Computed values

We ran r2SCAN meta-GGA on Am3Si4 (space group Immm) and found that its ρλ along the worst axis is 42.5 ×10⁻¹⁶ Ω m² and its current spin polarisation P is 19 %.
When tetragonal HfRhPd2 (space group P4/mmm, no. 123) is calculated with r2SCAN meta-GGA, the ρλ along the worst axis is 14.1 ×10⁻¹⁶ Ω m².
When tetragonal Ba2AgZn4Al3 (space group P-4m2, no. 115) is calculated with r2SCAN meta-GGA, the ρλ along the worst axis is 30.8 ×10⁻¹⁶ Ω m².
We ran r2SCAN meta-GGA on tetragonal YFeSi (space group P4/nmm, no. 129) and found that its ρλ along the worst axis is 60.6 ×10⁻¹⁶ Ω m² and its current spin polarisation P is 52 %.
When orthorhombic Ta2Rh5Ge (space group Pbam, no. 55) is calculated with r2SCAN meta-GGA, the ρλ along the worst axis is 19.6 ×10⁻¹⁶ Ω m².
When orthorhombic MgAu2Al3 (space group Pmc2_1, no. 26) is calculated with r2SCAN meta-GGA, the ρλ along the worst axis is 44.5 ×10⁻¹⁶ Ω m².
We ran r2SCAN meta-GGA on hexagonal Y3RhAg2In3 (space group P-62m, no. 189) and found that its ρλ along the worst axis is 32.6 ×10⁻¹⁶ Ω m².
When Y5Rh2Ir (space group Pbam) is calculated with r2SCAN meta-GGA, the ρλ along the worst axis is 32.0 ×10⁻¹⁶ Ω m².
We ran r2SCAN meta-GGA on LaAgAu (space group Pmma) and found that its ρλ along the worst axis is 19.0 ×10⁻¹⁶ Ω m².
When MnPd8Zn2 (space group Immm) is calculated with r2SCAN meta-GGA, the ρλ along the worst axis is 22.0 ×10⁻¹⁶ Ω m² and the current spin polarisation P is 9 %.
We ran r2SCAN meta-GGA on Rh5SnGe (space group P4/mmm) and found that its ρλ along the worst axis is 10.8 ×10⁻¹⁶ Ω m².
We ran r2SCAN meta-GGA on monoclinic Ca3Y2ScSe6 (space group C2/m, no. 12) and found that its ρλ along the worst axis is 29.0 ×10⁻¹⁶ Ω m².
When orthorhombic NbV3Se2S6 (space group Pmm2, no. 25) is calculated with r2SCAN+rVV10, the ρλ along the worst axis is 416 ×10⁻¹⁶ Ω m² and the current spin polarisation P is 12 %.
When tetragonal BiPtInO6 (space group P4_2nm, no. 102) is calculated with r2SCAN meta-GGA, the ρλ along the worst axis is 688 ×10⁻¹⁶ Ω m².
When monoclinic Y2Sc3Rh2 (space group C2/m, no. 12) is calculated with r2SCAN meta-GGA, the ρλ along the worst axis is 28.8 ×10⁻¹⁶ Ω m² and the current spin polarisation P is 24 %.
We ran r2SCAN meta-GGA on tetragonal Fe3AsN (space group I4/mcm, no. 140) and found that its ρλ along the worst axis is 47.6 ×10⁻¹⁶ Ω m².